gaseous Cu(hfac)2, name: bis(hexafluoroacetylacetonato)copper by ωB97M-V without VV10//ωB97X-D3(BJ) (remark: not checked against measurements) → mean static electronic polarizability 25.9 Å³
gaseous Y(OH)(OEt)2, name: diethoxo(hydroxo)yttrium by ωB97M-V without VV10//ωB97X-D3(BJ) (remark: not checked against measurements) → mean static electronic polarizability 15.3 Å³